DFT results

Ti on Hf's site in HfTiO4 (P-1) was studied in HSE06, where its E(3+/2+) - E_VBM equals 0.59 eV, its E_CBM - E(3+/2+) equals 4.37 eV, its E(2+/0) - E_VBM equals 1.13 eV, its E_CBM - E(2+/0) equals 3.82 eV, its acceptor ionization energy (0/−) equals 3.68 eV and its E_CBM - E(0/−) equals 1.28 eV.
Within r2SCAN with spin–orbit coupling, rhombohedral Co2Te3 (R-3c) is found to have a mL(Te) with spins along the c direction of 0.021 Bohr magnetons and an orbital moment μL of Te for spins parallel to the a axis of 0.014 Bohr magnetons.
Within r2SCAN with spin–orbit coupling, orthorhombic C8H6CdCl2N4 (Cmcm) is found to have a ratio of a-axis electrical conductivity to relaxation time at 900 K without doping of 7.7e-06 ×10¹⁸ per Ω m s, an intrinsic b-axis conductivity per unit relaxation time (σb/τ) at T = 900 K of 2.6e-06 ×10¹⁸ per Ω m s and a c-axis electrical conductivity per relaxation time σ/τ of the undoped material at 900 K of 2.7e-05 ×10¹⁸ per Ω m s.
Within r²SCAN, melt-quenched amorphous Bi0.52Ta0.48O1.98 (remark: a learned potential made the glass) is found to have an ε(0) of 27.599.
monoclinic SrAg2SnSe2S2 (C2) was studied in r2SCAN+rVV10, where its rms vibrational amplitude of S in the a direction at 298 K equals 0.136 Å, its rms displacement u_rms of S along [010] at T = 298 K equals 0.123 Å and its rms vibrational amplitude of sulfur in the c direction at 298 K equals 0.117 Å.
Within r2SCAN+U, monoclinic Ni3Se4O10Cl2 (C2/m) (evaluated at temperature T = 300 K) is found to have a frequency ω at which the normalized cumulative κL of 100 nm grains reaches 90% of 298 cm⁻¹.
Within r2SCAN+rVV10, the 197Au Mössbauer spectrum of triclinic C9H6AuClN3PS3 (P-1) is found to have a ΔEQ(Au) of -5.94 mm/s, a Vzz(Au) of -55.7 ×10²¹ V/m² and an EFG asymmetry (Au) of 0.18.
TiVAu (P4/nmm) was studied in r2SCAN with spin–orbit coupling, where its mL(Ti) with spins along the c direction equals 0.031 Bohr magnetons.
Within r2SCAN with spin–orbit coupling, RbMnBr3 (P63/mmc) is found to have a magnetocrystalline anisotropy energy per unit volume of -0.077 MJ/m³ and a magnetic anisotropy ΔE of -0.073 meV per magnetic atom.
Within r²SCAN, the 193Ir Mössbauer spectrum of trigonal Ti4WIr (P-3m1) is found to have a ΔEQ(Ir) of -0.94 mm/s, a Vzz(Ir) of -6.13 ×10²¹ V/m² and an EFG asymmetry (Ir) of 0.00.
Within HSE06 with spin–orbit coupling, holes in tetragonal Ag4TeO5 (I4/m) is found to have a thermopower at room temperature for a doping level of 1e+18 cm⁻³ of 744 μV K⁻¹, a thermopower at room temperature for a doping level of 1e+19 cm⁻³ of 547 μV K⁻¹, a thermopower at room temperature for a doping level of 1e+20 cm⁻³ of 355 μV K⁻¹ and a thermopower at room temperature for a doping level of 1e+21 cm⁻³ of 183 μV K⁻¹.
Within r²SCAN, monoclinic HfPd6Au2 (C2/m) is found to have an EFG asymmetry (Hf) of 0.76, a Vzz(Au) of -10.7 ×10²¹ V/m² and an EFG asymmetry (Au) of 0.04.
Within r2SCAN+rVV10, the 189Os Mössbauer spectrum of monoclinic La6Os2PtBr3 (C2/m) is found to have an e²qQ for Os of -12.47 mm/s, a Vzz(Os) of -17.5 ×10²¹ V/m² and an EFG asymmetry (Os) of 0.01.
monoclinic AgCoIO6 (C2) was studied in r²SCAN, where its size of the spin moment per silver atom with spin-orbit interaction included equals 0.35 Bohr magnetons.
Within r²SCAN, the 193Ir Mössbauer spectrum of monoclinic La2Y3Ir2 (C2/m) is found to have a ΔEQ(Ir) of -4.02 mm/s, a Vzz(Ir) of -23.7 ×10²¹ V/m² and an EFG asymmetry (Ir) of 0.80.
Within r2SCAN with HSE06 band edges, fluorine at the oxygen position (F_O) in tetragonal ordered Cd0.2Zn0.8O (I-4m2) (Wyckoff position 4f (0, 0.5, 0.06), growth conditions most favorable for the defect) (remark: further charges may be stable) is found to have a defect formation energy at the valence band maximum (q = 0) of 0.26 eV.
Within r2SCAN with spin–orbit coupling, Cr3FeAl2 (P4mm) is found to have a magnetocrystalline anisotropy energy per unit volume of -0.39 MJ/m³ and a magnetic anisotropy ΔE of -0.048 meV per magnetic atom.
Within r2SCAN+rVV10, monoclinic Cu(O2)F2 (C2/m) is found to have a total magnetic moment per atom of 0.2 μB/atom.
Within r2SCAN with spin–orbit coupling, tetragonal Ni15PtAl4 (P4/mmm) is found to have a mL(Pt) with spins along the c direction of 0.121 Bohr magnetons and a μ_orb of Pt (spins ∥ [110]) of 0.156 Bohr magnetons.
Electrons in BiAsTeSe2 (R3m) was studied in r2SCAN with spin–orbit coupling (remark: The undoped crystal's own electrons and holes change the coefficient by 10 μV/K or more up to 10¹⁹ per cm³ at 600 K and up to 10¹⁹ at 900 K, and the second set's often at heavier doping and lower temperature too. Those values hang on the gap, and on giving electrons and holes the same relaxation time. r2SCAN usually makes a gap too narrow. HSE06 gives these bands a gap of 0.24 eV), where its largest ratio of power factor to scattering time at 900 K with a thermopower of at least 100 μV/K in magnitude equals 32 ×10¹⁰ W/(m K² s).
Within r2SCAN with spin–orbit coupling, orthorhombic AgPtAsS2 (Cmc2_1) (remark: The undoped crystal's own electrons and holes change the coefficient by 10 μV/K or more up to 10¹⁸ per cm³ at 300 K, up to 10¹⁹ at 600 K and up to 10²⁰ at 900 K, and the second set's often at heavier doping and lower temperature too. Those values, of which some even have their sign reversed, hang on the gap, and on giving electrons and holes the same relaxation time. r2SCAN usually makes a gap too narrow. HSE06 gives these bands a gap of 0.69 eV) is found to have a Sa (undoped, 300 K) of 17 μV K⁻¹ and a Sa (undoped, 600 K) of -10 μV K⁻¹.
Within r2SCAN with spin–orbit coupling, NiRhPdSn (I-4m2) is found to have a magnetocrystalline anisotropy energy per unit volume of 0.12 MJ/m³ and a magnetic anisotropy ΔE of 0.043 meV per magnetic atom.
monoclinic K3Ho(PO4)2 (P2_1/m) (evaluated at temperature T = 300 K) was studied in r²SCAN, where its Γ_4ph as a percentage of Γ_total for heat-carrying phonons equals 10.
Electrons in trigonal ordered ZnSe0.8S0.2 (P3m1) was studied in HSE06 with spin–orbit coupling, where its thermopower at 900 K for a doping level of 1e+18 cm⁻³ equals -394 μV K⁻¹, its thermopower at 900 K for a doping level of 1e+19 cm⁻³ equals -204 μV K⁻¹ and its thermopower at 900 K for a doping level of 1e+20 cm⁻³ equals -74 μV K⁻¹.
Within r2SCAN with spin–orbit coupling, monoclinic Co2Ni3Pt4 (C2/m) is found to have a μ_orb of Co (spins ∥ [201]) of 0.051 Bohr magnetons and an orbital magnetic moment of cobalt with spins along [0.10 0 1] of 0.087 Bohr magnetons.
Within r²SCAN, tetragonal BaCa2MgPd (P4/mmm) is found to have a magnitude of the Ca quadrupole coupling constant of 4.66 MHz, a highest NQR transition frequency for Ca of 0.998 MHz, a Vzz(Mg) of -3.06 ×10²¹ V/m², an EFG asymmetry (Mg) of 0.00, a magnitude of the Mg quadrupole coupling constant of 14.7 MHz and a highest NQR transition frequency for Mg of 4.42 MHz.
Within r2SCAN+U, triclinic CrVMoO7 (P-1) (evaluated at temperature T = 600 K) is found to have a Γ_4ph as a percentage of Γ_total for heat-carrying phonons of 18 and a percent of lattice heat conduction due to interband phonon tunneling of 31.
Within r²SCAN, monoclinic Ti4Cu2Ga5 (P2/m) is found to have a universal anisotropic index of 0.16.
A calcium interstitial defect (Ca_i) in melt-quenched amorphous Hf–O (33.3 at.% Hf and 66.7 at.% O) was studied in HSE06 (remark: this method failed its lab check; a learned potential made the glass; the carrier often lies away from the defect), where its standard deviation of the thermodynamic transition level ε(+2/0) with respect to the VBM, over sites equals 0.13 eV.
tetragonal Zr2IrGe2 (P4/mbm) was studied in r²SCAN, where its magnitude of the Ir quadrupole coupling constant equals 274 MHz, its highest NQR transition frequency for Ir equals 137 MHz and its EFG asymmetry (Ge) equals 0.09.
monoclinic V3Zn4 (P2_1/m) was studied in r2SCAN with spin–orbit coupling, where its magnetocrystalline anisotropy energy per unit volume equals 0.020 MJ/m³ and its magnetic anisotropy ΔE equals 0.0060 meV per magnetic atom.
Within HSE06, a hafnium–hafnium defect pair (Hf_Al–Hf_Al) in rhombohedral perovskite LaAlO3 (remark: the host may rearrange around Hf_Al–Hf_Al(0)) is found to have a metastable E(+/0) - E_VBM of 4.59 eV and a metastable donor ionization energy (+/0) of 0.87 eV.